compound, case, functional, remark, result
(101)-oriented alpha-cristobalite SiO2 with a silanol number of 4.9 OH/nm2 (all single silanols), "reaction Zn-O-H* + AlMe3 → Zn-O-AlMe2* + CH4 (next cycle's ligand exchange; following O-H* + ZnMe2 → O-ZnMe* + CH4 and then O-ZnMe* + H2O → O-Zn(OH)* + CH4; the grafted Zn is bonded to one O and one OH of the surface), A_cell = 1.63 nm²", HSE06-D3(BJ)//r2SCAN+rVV10, r2SCAN+rVV10 missed its lab check on barriers, activation energy from the adsorbed state 1.15 eV; relative energy of the TS (separated reactants = 0) -0.66 eV; ΔE‡_rev (adsorbed products → TS) 1.33 eV
adatom-reconstructed clean Ge(111)-2×2, "reaction BCl3(g) → BCl2* + Cl* (dissociative adsorption; BCl2 goes to the Ge rest atom and Cl to the Ge adatom) at an adatom and the nearest rest atom (bare Ge and bare Ge), in-plane supercell area 1.66 nm²", rev-vdW-DF2//r2SCAN+rVV10, r2SCAN+rVV10 missed its lab check on barriers, activation energy from the adsorbed state 0.44 eV; saddle-point energy relative to the separated reactants -0.40 eV; reverse barrier 0.28 eV
"Si(100)-(2×1), with one H on each dimer atom", "etch step (*Si)2(*SiH)Si• + HBr(g) → (*Si)2(*SiH)SiBr + H(g) (the dangling bond taking Br from HBr), 1.18 nm² cell", HSE06-D3(BJ)//r2SCAN+rVV10, this method missed its lab check on barriers; semilocal DFT tends to lower or remove radicals' barriers, "activation energy from the adsorbed state 0.61 eV; relative TS energy (separated reactants = 0) 0.30 eV; ΔE‡_rev (adsorbed products → TS) 0.13 eV; overall reaction barrier, taken as the greatest climb from any state to a later one on the energy profile including desorption 0.61 eV"